Formula; Space group; System; Functional; Remark; Result
Bi3Mn6SSe2; C2/m, monoclinic; -; SevenNet-l3i5 (machine-learned potential); not the ground state; mean atomic volume 20.3 Å^3/atom
Y4GaPS2; P2/m; -; r²SCAN-L; -; mean atomic volume 22.6 Å^3/atom
MgZnO2; P3m1; -; PBEsol; -; mean atomic volume 11.8 Å^3/atom
NSc3Si; P4/mbm, tetragonal; -; MACE-MPA-0 (machine-learned potential); -; compression modulus 116 GPa
Mg3S2Se4Zn3; Cm, monoclinic; -1% uniaxial strain along [010]; PBEsol; -; "energy difference ΔE with respect to the unstrained lattice 0.449 meV atom⁻¹; longitudinal stress in uniaxial tension (+) or compression (−) -0.627 GPa"
Ga2NiZr6; P-62m, hexagonal; -; HSE12s; doubtful: the k-mesh, or the interpolation on it, may be too coarse; DOS near EF (about ±0.2 eV) 0.943 states/eV per atom
Br3CsMg; P6_3/mmc, hexagonal; -; PBEsol; -; mean atomic volume 31.9 Å^3/atom
ordered InP0.2As0.4Sb0.4; Imm2, orthorhombic; +1.2% shear strain between [100] and [001]; LDA; -; calculated electronic band gap 0.00 eV